The reaction O-H* + Hf(NMe2)4 → O-Hf(NMe2)3* + HNMe2 (Hf(NMe2)4 = tetrakis(dimethylamido)hafnium) at a full inhibitor layer of 2,2,6,6-tetramethyl-3,5-heptanedione (enol) (bound by Hthd + OH* → C11H19O2* + H2O; 1.4 per nm²) on amorphous SiO2 with 4.1 OH per nm² (1.45 nm² cell) was studied in optB88-vdW//r²SCAN+rVV10 (remark: not checked against measurements; from a constrained structure, not a true saddle; one patch of a glass that a learned potential made; the reference layer relaxed to a lower form; the slab has a lower form), where its transition-state energy (relative to the separated reactants) equals 0.04 eV and its activation barrier (from the adsorbed state) equals 1.20 eV.
The reaction [C5H7O2]* + Mo(cht)(CO)3 → [C5H7O2]Mo(cht)(CO)2* + CO (Mo(cht)(CO)3 = tricarbonyl(cycloheptatriene)molybdenum) at a full inhibitor layer of acetylacetone (enol) (bound by Hacac + NH2* → C5H7O2* + NH3; 3.4 per nm²), less one molecule per cell, on amorphous Si3N4, surface groups: 4.3 NH2/nm² + 4.3 NH/nm² (1.16 nm² supercell) was studied in r²SCAN+rVV10 (remark: not checked against measurements; an unconfirmed saddle; its edge-sharing tetrahedra may be unusually reactive; one patch of a glass that a learned potential made; the slab has a lower form), where its transition-state energy (relative to the separated reactants) equals 0.73 eV and its activation barrier (from the adsorbed state) equals 1.53 eV.